First-principles data

Q: What does r²SCAN-L give for the Vac_Se (q = 0) defect (next to 1 Sn, 1 Ti and 1 Zr) in Se8SnTi2Zr in C2/m (36-atom cell, chemical potentials of the pure elements) (remark: doubtful: it includes the strain energy of another functional's geometry)?
A: The formation energy E_f is 1.1 eV.

Task: estimate the r²SCAN+SOC result for the Vac_Mo (q = 0) defect (next to 3 Mo, 3 Ta and 2 Ti) in Mo3TaTi2 in P3m1 (36-atom cell, chemical potentials of the pure elements) (remark: doubtful: it includes the strain energy of another functional's geometry).
Answer: formation energy E_f 3.2 eV

Task: estimate the SOGGA result for the Vac_Pt (q = 0) defect (site 3 of 4) in Pt4SbSrZn in P-1 (42-atom cell, chemical potentials of the pure elements) (remark: doubtful: it includes the strain energy of another functional's geometry).
Answer: formation energy E_f 2.4 eV

Task: estimate the r2SCAN result for the Vac_Ca (q = 0) defect in Ca3GeN3 in R-3 (28-atom cell, chemical potentials of the pure elements).
Answer: formation energy E_f 3.5 eV

Task: estimate the HSE06 result for the Vac_Mo (q = 0) defect in MoSi2W in P4mm (32-atom cell, chemical potentials of the pure elements) (remark: doubtful: it includes the strain energy of another functional's geometry).
Answer: formation energy E_f 4.0 eV

Q: What does HSE06 give for the Au_i (q = 0) defect in Au4Ga3La in P4/mmm (32-atom cell, chemical potentials of the pure elements) (remark: doubtful: it includes the strain energy of another functional's geometry)?
A: The formation energy E_f is 0.0 eV.

Task: estimate the r²SCAN+rVV10 result for the Au_Ni (q = 0) defect in AuHfNi4 in F-43m (24-atom cell, chemical potentials of the pure elements) (remark: doubtful: it includes the strain energy of another functional's geometry).
Answer: formation energy E_f 0.6 eV

Task: estimate the PET-OMAD-S (machine-learned potential) result for the Vac_N (q = 0) defect in La2NTe in Cccm (32-atom cell, chemical potentials of the pure elements).
Answer: formation energy E_f 2.6 eV

Q: What does r2SCAN give for the Zn_Mg (q = 0) defect in HgMg2Te5Zn2 in Imm2 (30-atom cell, chemical potentials of the pure elements)?
A: The formation energy E_f is 1.0 eV.

Task: estimate the mBEEF result for the P_Al (q = 0) defect in AlAs3Ga3P in Pmm2 (32-atom cell, chemical potentials of the pure elements) (remark: doubtful: it includes the strain energy of another functional's geometry).
Answer: formation energy E_f 3.6 eV

Task: estimate the r2SCAN result for a neutral C vacancy in Sc4CuC2Sb in P-6m2 (32-atom cell, from the pure elements).
Answer: formation energy E_f 2.0 eV

Q: What does PBEsol give for the Se_Mg (q = 0) defect in MgSe2 in R-3m (Se-rich environment, 24 atoms per supercell) (remark: doubtful: the cell's symmetry or starting geometry may have kept it from a lower structure)?
A: The formation energy E_f is 1.4 eV.

Q: What does PBEsol give for the Vac_N (q = 0) defect (next to 6 Sc) in GaIn2N6Sc3 in P-3m1 (36-atom cell, chemical potentials of the pure elements)?
A: The formation energy E_f is 3.7 eV.

Task: estimate the r2SCAN result for a neutral Y vacancy (site 3 of 4) in Y6ScAlN8 in P2/m (32-atom cell, from the pure elements).
Answer: formation energy E_f 9.0 eV

Q: What does r2SCAN give for the Vac_B (q = 0) defect in B2Na2Se7 in P-1 (44-atom cell, chemical potentials of the pure elements)?
A: The formation energy E_f is 2.2 eV.

Q: What does r²SCAN+rVV10 give for the Co_Ru (q = 0) defect in Co2NbRu4Ta in P4/mmm (32-atom cell, chemical potentials of the pure elements) (remark: doubtful: it includes the strain energy of another functional's geometry)?
A: The formation energy E_f is 0.4 eV.

Task: estimate the HSE06 result for the Va_Ge (q = 0) defect (next to 3 Ge, 2 Si, 2 Ti and 3 V) in Ge4Si4Ti3V in C2 (36-atom cell, chemical potentials of the pure elements) (remark: doubtful: it includes the strain energy of another functional's geometry).
Answer: formation energy E_f 1.9 eV

Q: What does MACE-MPA-0 (machine-learned potential) give for the Vac_Se (q = 0) defect in Cd3Se4Zn in P-43m (32-atom cell, chemical potentials of the pure elements)?
A: The formation energy E_f is 2.6 eV.

Task: estimate the PBEsol result for the S_i (q = 0) defect in MnS6Y2Zr in R3 (30-atom cell, chemical potentials of the pure elements).
Answer: formation energy E_f 0.4 eV

Task: estimate the r2SCAN result for a neutral Ti-on-Al antisite (site 2 of 2) in Ti3TaAl4 in C2/m (32-atom cell, from the pure elements).
Answer: formation energy E_f 0.9 eV

Task: estimate the PBEsol result for the Ag_Sc (q = 0) defect (next to 4 Ag and 9 Sc) in AgRuSc4 in P4/mmm (24-atom cell, chemical potentials of the pure elements).
Answer: formation energy E_f -0.1 eV

Task: estimate the PBEsol result for a neutral As vacancy (site 1 of 2) in La6GeAs3S2 in P-1 (36-atom cell, from the pure elements).
Answer: formation energy E_f 3.4 eV

Q: What does AM05 give for the H_i (q = 0) defect in CdCl6InRb in P312 (27-atom cell, chemical potentials of the pure elements) (remark: doubtful: it includes the strain energy of another functional's geometry)?
A: The formation energy E_f is 1.5 eV.

Task: estimate the LDA result for the Vac_Ti (q = 0) defect (site 1 of 2) in C2GaSTi4 in P-6m2 (32-atom cell, chemical potentials of the pure elements) (remark: doubtful: it includes the strain energy of another functional's geometry).
Answer: formation energy E_f 5.4 eV